Calculated properties

A neutral missing arsenic atom (v_As) (site 1 of 4) in Ga4BAs4Sb (#160) (40-atom supercell) was studied in r2SCAN+D3(BJ) (remark: doubtful: the moment doesn't fit the electron count, so bands are partly filled on this k-mesh), where its net μ_spin per cell equals 0.629 Bohr magnetons and its max. atomic spin moment m_s equals 0.062 Bohr magnetons. Arsenic incorporated on the sulfur sublattice (As_S) in Rb2NiS2 (#71) (12.5% As doping) was studied in PBEsol, where its net μ_spin per cell equals 1 Bohr magnetons and its max. atomic spin moment m_s equals 0.255 Bohr magnetons. Within TASK, Br substituting for S (next to 1 Mg and 3 Y) in Mg2Y3CrS8 (R-3m) (1 in 16) is found to have a net μ_spin per cell of 6.983 Bohr magnetons and a max. atomic spin moment m_s of 3.684 Bohr magnetons. Indium incorporated on the germanium sublattice (In_Ge) (site 2 of 2) in ordered Sn0.25Ge0.75O2 (#5) (1 in every 6 substituted) was studied in PBEsol, where its net μ_spin per cell equals 1 Bohr magnetons and its max. atomic spin moment m_s equals 0.174 Bohr magnetons. Within r2SCAN+D3(BJ), a neutral La vacancy in LaHfNO2 (I212121) (30-atom cell) is found to have a net μ_spin per cell of 3 Bohr magnetons and a max. atomic spin moment m_s of 0.419 Bohr magnetons. Tantalum incorporated on the gallium sublattice (Ta_Ga) in hexagonal GaS (1 in every 16 substituted) was studied in PBEsol+SOC (remark: doubtful), where its net μ_spin per cell equals 0.126 Bohr magnetons, its max. atomic spin moment m_s equals 0.075 Bohr magnetons and its maximum magnitude of the site-projected orbital moment equals 0.015 Bohr magnetons. Within PBEsol, a neutral P vacancy (site 5 of 8) in In3Ga3Al2P8 (Pm) (32-atom cell) (remark: doubtful: the moment doesn't fit the electron count, so bands are partly filled on this k-mesh) is found to have a net μ_spin per cell of 0.667 Bohr magnetons and a max. atomic spin moment m_s of 0.056 Bohr magnetons. Zirconium incorporated on the yttrium sublattice (Zr_Y) (site 1 of 4) in Y4Al4O11 (#6) (1 in every 8 substituted) was studied in PBEsol, where its net μ_spin per cell equals 1 Bohr magnetons and its max. atomic spin moment m_s equals 0.455 Bohr magnetons. Cobalt incorporated on the tin sublattice (Co_Sn) in kesterite Cu2ZnSnSe4 (#82) (1 in every 5 substituted) was studied in PBEsol (remark: doubtful: the moment doesn't fit the electron count, so bands are partly filled on this k-mesh), where its net μ_spin per cell equals 1.204 Bohr magnetons and its max. atomic spin moment m_s equals 1.367 Bohr magnetons. Molybdenum incorporated on the niobium sublattice (Mo_Nb) in Mg3Nb6O11 (#164) (1 in every 12 substituted) was studied in vdW-DF-cx (remark: doubtful), where its net μ_spin per cell equals 0.123 Bohr magnetons and its max. atomic spin moment m_s equals 0.090 Bohr magnetons. Within r2SCAN, neutral antisite bismuth on the calcium sublattice (Bi_Ca) (site 2 of 2) in Ca8AuBi5 (#82) (28-atom supercell) is found to have a net μ_spin per cell of 1 Bohr magnetons and a max. atomic spin moment m_s of 0.136 Bohr magnetons. Zinc incorporated on the molybdenum sublattice (Zn_Mo) (site 2 of 2) in beta′-MoO3 (1 in every 8 substituted) was studied in TASK, where its net μ_spin per cell equals 4 Bohr magnetons and its max. atomic spin moment m_s equals 1.376 Bohr magnetons. Within LDA, a neutral missing phosphorus atom (v_P) (site 1 of 6) in GaAlBP3 (#156) (48-atom supercell) (remark: doubtful: the moment doesn't fit the electron count, so bands are partly filled on this k-mesh) is found to have a net μ_spin per cell of 0.501 Bohr magnetons and a max. atomic spin moment m_s of 0.059 Bohr magnetons. Gallium incorporated on the silicon sublattice (Ga_Si) (site 3 of 8) in 24R-SiC (12.5% Ga doping) was studied in SOGGA11 (remark: doubtful), where its net μ_spin per cell equals 0.153 Bohr magnetons and its max. atomic spin moment m_s equals 0.066 Bohr magnetons. Tellurium incorporated on the iodine sublattice (Te_I) in Ba2AgO6I (#148) (1 in every 4 substituted) was studied in r2SCAN (remark: doubtful), where its net μ_spin per cell equals 0.407 Bohr magnetons and its max. atomic spin moment m_s equals 0.102 Bohr magnetons. Within B1WC, Zn substituting for Tl in Tl2TeS3 (Pnma) (1 in 8) (remark: doubtful: the k-mesh, or the interpolation on it, may be too coarse) is found to have a net μ_spin per cell of 0.000 Bohr magnetons and a max. atomic spin moment m_s of 0.000 Bohr magnetons.